Q: What does DD-r2SCAN give for a complex of an interstitial H atom and a Nb substitutional on Hf in monoclinic HfO2 (space group P21/c) (minimum-energy configuration at every charge state) (remark: not checked against measurements)?
A: The (1+/0) level relative to the valence band maximum is 4.05 eV, the pressure coefficient of the energy separation from the VBM up to the (+1/0) level is 0 meV/GPa and the pressure coefficient of EC − ε(+1/0) is 8 meV/GPa.

Task: estimate the G0W0 from r2SCAN + r2SCAN relaxation energies result for a Pd substitutional on Ba in rhombohedral BaTiO3 (remark: less sure for a partly filled d or f shell; the host's gap is unsure; a doubtful quasiparticle; not converged with the cell's size; not checked against measurements).
Answer: (1-/2-) level relative to the valence band maximum 3.77 eV

Q: What does HSE06 hybrid DFT give for a Ge substitutional on In in ordered In0.5Al0.5P (space group P-4m2) (remark: a lower state may be missing; a charge may not be stable; this method missed its lab check)?
A: The (0/1-) level relative to the valence band maximum is 2.17 eV and the (0/1-) level's depth below the conduction band minimum is 0.09 eV.

Q: What does DD-r2SCAN give for a complex of a Mg substitutional on Al and a Ca substitutional on Al in 2H-AlN (minimum-energy configuration at every charge state) (remark: the spin is unsure; its two charges lie on unlike sites or axes; not checked against measurements)?
A: The (0/1-) level relative to the valence band maximum is 1.45 eV, the pressure coefficient of the energy separation from the VBM up to the (0/-1) level is -1 meV/GPa and the pressure coefficient of EC − ε(0/-1) is 44 meV/GPa.